First-principles data

According to RPBE//rev-vdW-DF2, breakdown of CH2C(O)CC(C)O already adsorbed on molybdenum (110) into CH2C(C)O* and CCO* (remark: not checked against measurements) has a ΔE_rxn (species adsorbed separately) of -0.71 eV.
At the optB88-vdW//rev-vdW-DF2 level, Cl* + Si3H8* → HCl* + SiH3SiH2SiH2* on Si-terminated C54-structured TiSi2(111) (remark: not checked against measurements) shows a ΔE_rxn (species adsorbed separately) of 0.70 eV.